formula & case & theory & remark & result \\
\hline
CoO(Me-amd) adsorbed on the Co(0001) surface & Me-amd: N,N'-dimethylacetamidinate & rev-vdW-DF2 & - & shortest Co(adsorbate)–Co(surface) bond length 2.22 Å; minimum adsorbate–surface N–Co distance 2.00 Å; minimum adsorbate–surface O–Co distance 1.92 Å; intramolecular Co–N bond length of the adsorbed species 1.90 Å; r$_{max}$(C–N), adsorbate-internal bonds 1.48 Å; d(C–C) in the adsorbate 1.51 Å \\
Co(cyclo[C(CHCH3)CHCHCHCH]) adsorbed on Al/Co-terminated CoAl(110) & - & rev-vdW-DF2 & the program warned about an electronic state & shortest Co(adsorbate)–Co(surface) bond length 2.28 Å; minimum adsorbate–surface Co–Al distance 2.33 Å; minimum adsorbate–surface C–Al distance 2.43 Å; minimum adsorbate–surface C–Co distance 2.07 Å; r$_{max}$(Co–C), adsorbate-internal bonds 2.09 Å; max. C-C bond length (adsorbate) 1.51 Å \\